Calculated properties

Q: What does DFT-PBEsol give for CaYAg2Ge2 (space group #164)?
A: The elastic constant C33 is 72.61 GPa, the elastic constant C44 is 37.77 GPa, the Poisson's ratio (Hill average) is 0.243, the longitudinal speed of sound in a polycrystal is 4.342 km/s, the transverse speed of sound in a polycrystal is 2.529 km/s and the elastic Debye temperature is 302.7 K.

Q: What does DFT-HSE06 give for Cs2AgAuTe2 (space group #187)?
A: The elastic constant C33 is 32.26 GPa, the elastic constant C44 is 10.61 GPa, the Poisson's ratio (Hill average) is 0.261, the longitudinal speed of sound in a polycrystal is 2.729 km/s, the transverse speed of sound in a polycrystal is 1.552 km/s and the elastic Debye temperature is 153.3 K.